diamond cubic elemental silicon (Fd3̄m), defect pair of substitutional Pt and substitutional As (Pt_Si–As_Si), net spin 1 μB at charge 0 and 2 μB at charge -1 | DD-r²SCAN (remark: the spin is unsure; such values missed their lab check) | energy released on relaxing charge state 0 from the equilibrium geometry of charge state -1 to its own 0.12 eV | Huang–Rhys factor in charge state 0, starting from the geometry of charge state -1 5.8 | ħω_eff, charge state q = 0, along the 0/-1 configuration coordinate 21 meV | energy released on relaxing charge state -1 from the equilibrium geometry of charge state 0 to its own 0.12 eV | Huang–Rhys factor in charge state -1, starting from the geometry of charge state 0 5.6 | ħω_eff, charge state q = -1, along the 0/-1 configuration coordinate 21 meV